DFT results

[r2SCAN meta-GGA] a-InGaZnO4 obtained at a quenching rate of 3 K ps⁻¹, Zn atom (neighbours O at 1.99, 1.99 and 2.02 Å; H at 1.73 Å; nearest metal Ga at 3.08 Å; 1.73 Å from the defect) at interstitial H (charge -1; as H on metal; nearest metals Zn at 1.7 Å, Ga at 1.8 Å, Ga at 3.0 Å, Zn at 3.3 Å and Ga at 3.3 Å) (remark: such values missed their lab check; a learned potential made the glass; usually not the lowest form at this charge; includes a lasting rearrangement of the glass): nuclear quadrupole coupling constant C_Q of ⁶⁷Zn = -5.9 MHz, asymmetry parameter of the nuclear quadrupole interaction = 0.71
[r2SCAN with HSE06 band edges + a polaron self-interaction correction] B-Nb2O5 in C2/c, In on Nb's site (remark: a charge may not be stable; such peaks were too low in GaN): photoluminescence peak energy for radiative recombination of a conduction-band electron with the defect in charge state -1 = 1.61 eV